Computed values

PtSn$_3$S$_4$Se$_4$ (space group P1), neutral antisite Se on the Sn sublattice (SeSn) (site 2 of 3), 24 atoms per supercell by OFR2 => calculated max. energy gap near E$_F$ 0.719 eV, calculated E$_{LUMO}$ − E$_{HOMO}$ 0.719 eV
fluorite-type samarium dihydride(110) surface, 9.6 Å thick by DFT (PBEsol) => calculated bandgap energy 0.0 eV
AgBa$_2$O$_4$ (space group I4/mmm) by hybrid DFT (HSE06) => near-Fermi-level density of states (DOS, window half-width ≈ 0.2 eV) 0.066 states/eV per atom
ordered Hg$_{0.25}$Zn$_{0.75}$Se (space group Pmn2$_1$) by PET-OMat-S (machine-learned potential) => modulus of rigidity (Hill average) 22.49 GPa, modulus of elasticity (Hill average) 58.87 GPa, Poisson's ratio (Hill) 0.309